Computed values

ωB97X-D3(BJ) gives gaseous ZrH2Cl2⁺ (doublet, rearranged, cation of: dichlorodihydridozirconium) a shortest Zr-H distance of 2.147 Å and a shortest Zr-Cl distance of 2.268 Å.

PBE0-D3(BJ) predicts that gaseous [ZrH4]2 has a shortest Zr-H distance (centre to ligand) of 1.837 Å, a longest Zr-H distance (centre to ligand) of 2.039 Å, an intrinsic atomic orbital charge on the central Zr of 1.06 e, a Bader charge on the central Zr of 2.12 e and a distance between the two central atoms of 3.055 Å.